Computed values

According to r²SCAN + spin-orbit coupling, AgBiZrS4 (space group No. 74) (remark: The undoped crystal's own electrons and holes change the coefficient by 10 μV/K or more up to 10¹⁸ per cm³ at 900 K, and the second set's often at heavier doping and lower temperature too. Those values hang on the gap, and on giving electrons and holes the same relaxation time. r2SCAN usually makes a gap too narrow. HSE06 gives these bands a gap of 1.32 eV) has a undoped conductivity over relaxation time (a, 600 K) of 0.00099 ×10¹⁸ per Ω m s, a undoped conductivity over relaxation time (a, 900 K) of 0.036 ×10¹⁸ per Ω m s, a undoped conductivity over relaxation time (b, 600 K) of 0.00096 ×10¹⁸ per Ω m s, a undoped conductivity over relaxation time (b, 900 K) of 0.033 ×10¹⁸ per Ω m s, a undoped conductivity over relaxation time (c, 600 K) of 0.00083 ×10¹⁸ per Ω m s and a undoped conductivity over relaxation time (c, 900 K) of 0.027 ×10¹⁸ per Ω m s.